Calculated properties

r2SCAN ΔSCF on r2SCAN+rVV10 geometries gives a C atom (bonded to 3 H and N; one of 6 alike) of intact adsorbed Al(NMe2)3 on (0001)-oriented α-Al2O3 with its surface hydroxylated to 15.3 bridging OH per nm² (areal coverage of 0.73 per square nanometer) (remark: not checked against measurements) a binding-energy shift of the C 1s photoelectron peak relative to C attached to 3 H and one N in gaseous tris(dimethylamino)alane of -1.81 eV, an initial-state part of the C 1s shift (relative to C bonded to 3 H and N in gaseous Al(NMe2)3) of -0.91 eV and a final-state (screening) part of the C 1s shift (relative to C bonded to 3 H and N in gaseous Al(NMe2)3) of -0.90 eV.

PBEsol ΔSCF on r2SCAN+rVV10 geometries predicts that a C atom (bonded to 3 H and Al; C-Al 1.99 Å) of intact adsorbed AlMe2(OiPr) on (-111)-oriented monoclinic ZrO2 after surface hydroxylation (4.5 × 10¹⁴ OH/cm² in bridging sites) (areal coverage of 0.75 per square nanometer) (remark: not checked against measurements; a bond of the surface opens) has a C 1s CLS (reference: C bonded to 3 H and Al in AlMe2(OiPr) gas) of -1.51 eV.

PBEsol ΔSCF on r2SCAN+rVV10 geometries predicts that a C atom (bonded to 2 H, C and Al; one of 2 alike) of intact adsorbed AlEt3 on F-terminated m-HfO2(-111) (18.3 F nm⁻²) (areal coverage of 0.76 per square nanometer) (remark: not checked against measurements; the surface is metastable, as it has a lower form; partly dissociated, with a bond stretched by over 18%; a bond of the surface opens) has a C 1s core-level shift vs. C bonded to 2 H, C and Al in gas-phase Al(C2H5)3 of 0.11 eV.

PBEsol ΔSCF on r2SCAN+rVV10 geometries gives a C atom (in C5H7O; bonded to 3 H and C; one of 2 alike) of reacted acetylacetone (enol) (split into C5H7O (on Ti), O (on Ti) and H (on Ti)) on adsorbate-free Ti(0001) (areal coverage of 0.84 per square nanometer) (remark: not checked against measurements; other products may be lower) a core-level C 1s binding-energy shift (relative to C bonded to 3 H and C in gaseous Hacac, a mean over 2 such atoms, after adding the adsorbate-free surface's work function) of -1.74 eV.

PBEsol ΔSCF on r2SCAN+rVV10 geometries predicts that a C atom (bonded to H and 2 C, and to Ti of the surface; one of 3 alike) of intact adsorbed Pt(MeCp)Me3 on clean (001) face of TiSi2 in the C54 structure (areal coverage of 0.64 per square nanometer) (remark: not checked against measurements; the thin slab distorts; the surface is metastable, as it has a lower form; partly dissociated, with a bond stretched by over 18%; at best metastable, as a reacted form is lower) has a core-level C 1s binding-energy shift (relative to C bonded to H, 2 C and Pt in gaseous Pt(MeCp)Me3, a mean over 3 such atoms, after adding the adsorbate-free surface's work function) of -1.94 eV.

r2SCAN ΔSCF on r2SCAN+rVV10 geometries predicts that a C atom (bonded to O and Mo; C-O 1.21 Å, C-Mo 1.95 Å; one of 2 alike) of intact adsorbed Mo(CO)6 on bare AlN(10-10) (coverage 1.08 per nm²) (remark: not checked against measurements; a bond of the surface opens) has a C 1s binding energy shift referenced to the C bonded to O and Mo in gas-phase hexacarbonylmolybdenum of -2.72 eV, an initial-state part of the C 1s shift (relative to C bonded to O and Mo in gaseous hexacarbonylmolybdenum) of -0.55 eV and a final-state (screening) part of the C 1s shift (relative to C bonded to O and Mo in gaseous hexacarbonylmolybdenum) of -2.17 eV.

HSE06 ΔSCF on r2SCAN+rVV10 geometries gives a C atom (in C2H5OSi; bonded to 3 H and C) of the adsorbed product of the step O-H* + (O)2Si(OEt)2* → (O)3Si(OEt)* + EtOH (earlier: Si(OEt)4 binds at O-H and loses OEt as EtOH, then the grafted group loses OEt as EtOH to another O-H) on SiO2 (amorphous, 4.1 surface OH per nm²) (areal coverage of 0.69 per square nanometer) (remark: not checked against measurements; one small patch, and a learned potential made the glass; the surface is metastable, as it has a lower form; the product may have lower forms) a C 1s XPS binding-energy shift relative to C bonded to 3 H and C in gaseous TEOS of -0.10 eV.

RPBE ΔSCF on r2SCAN+rVV10 geometries gives a C atom (bonded to 3 H and C) of intact adsorbed Si(nPr)(OMe)3 on adsorbate-free Ru(0001) (areal coverage of 0.63 per square nanometer) (remark: not checked against measurements) a core-level C 1s binding-energy shift (relative to C bonded to 3 H and C in gaseous Si(nPr)(OMe)3, after adding the adsorbate-free surface's work function) of -0.99 eV.

PBEsol ΔSCF on r2SCAN+rVV10 geometries predicts that a C atom (bonded to 3 H and N; one of 8 alike) of intact adsorbed Zr(NMe2)4 on pristine (0001) facet of β-phase Si3N4 (areal coverage of 0.67 per square nanometer) (remark: not checked against measurements; the surface is metastable, as it has a lower form; partly dissociated, with a bond stretched by over 18%) has a shift in C 1s binding energy from C bonded to 3 H and N in gas-phase Zr(NMe2)4 (mean over 8 atoms) of 0.41 eV.

r2SCAN ΔSCF on r2SCAN+rVV10 geometries gives a C atom (bonded to 3 F, and to O of the surface) of intact adsorbed CF3 on Ir(111), with a quarter layer of O in fcc hollows (2×2) (coverage 0.98 per nm²) (remark: not checked against measurements; a bond of the surface opens) a work-function-corrected C 1s binding energy shift vs. C with 4 bonded H neighbours in CH4 vapour (Φ of the adsorbate-free surface added) of 6.28 eV, a C 1s binding-energy shift excluding final-state relaxation, with the pre-adsorption surface work function added (reference: C bonded to 4 H in gas-phase CH4) of 8.76 eV and a final-state (FS) term of the C 1s CLS (ref. C bound to 4 H in CH4 gas, adsorbate-free surface WF added) of -2.48 eV.

r2SCAN ΔSCF on r2SCAN+rVV10 geometries predicts that a C atom (bonded to 3 H and C) of intact adsorbed acetic acid on fluorinated w-ZnO(10-10), 11.9 F nm⁻² (areal coverage of 0.75 per square nanometer) (remark: not checked against measurements; the surface is metastable, as it has a lower form) has a ΔBE(C 1s) vs. C bonded to 3 H and C in AcOH(g) of -0.08 eV, a C 1s BE shift due to initial-state effects (ref. C bound to 3 H and C in AcOH vapour) of 1.04 eV and a ΔBE_final-state(C 1s) vs. C bonded to 3 H and C in AcOH(g) of -1.12 eV.

PBEsol ΔSCF on r2SCAN+rVV10 geometries gives a C atom (in C2H5; bonded to 2 H and C, and to Ti of the surface) of the adsorbed product of the step GaEt3 → GaEt2* + Et* on bare TiN(100) (coverage 0.86 per nm²) (remark: not checked against measurements; the product may have lower forms) a C 1s CLS (reference: C bonded to 3 H and C in gas-phase Et3Ga, work function φ of the adsorbate-free surface added) of -4.13 eV.

PBEsol ΔSCF on r2SCAN+rVV10 geometries gives a C atom (bonded to O and Co) of intact adsorbed CoCp(CO)2 on clean (010) face of orthorhombic NiSi (Pnma, shortest axis b) (areal coverage of 0.89 per square nanometer) (remark: not checked against measurements; the thin slab distorts; the surface is metastable, as it has a lower form; partly dissociated, with a bond stretched by over 18%) a C 1s CLS (ref. C bonded to O and Co in gaseous Co(C5H5)(CO)2, work function of the adsorbate-free surface added) of -2.22 eV.

RPBE ΔSCF on r2SCAN+rVV10 geometries gives a C atom (in C6H18HfN3; bonded to 3 H and N; C-N 1.45 Å) of the adsorbed product of the step Hf(NMe2)4 → Hf(NMe2)3* + NMe2* on bare Rh(111) (coverage 1.01 per nm²) (remark: not checked against measurements; the product may have lower forms; the hole is probably overscreened in this small cell) a core-level C 1s binding-energy shift (relative to C bonded to 3 H and N in gaseous Hf(NMe2)4, a mean over 8 such atoms, after adding the adsorbate-free surface's work function) of -0.27 eV.

PBEsol ΔSCF on r2SCAN+rVV10 geometries predicts that a C atom (in C6H6N; bonded to H and 2 C, and to W of the surface; C-C 1.43 to 1.46 Å, C-surface W 2.49 Å) of the adsorbed product of the step aniline → NHPh* + H* (aniline dissociates at a bond to H) on adsorbate-free W(110) (areal coverage of 0.88 per square nanometer) (remark: not checked against measurements; the product may have lower forms) has a core-level C 1s binding-energy shift (relative to C bonded to H and 2 C in gaseous aniline, C-C 1.39 to 1.40 Å, after adding the adsorbate-free surface's work function) of -0.44 eV.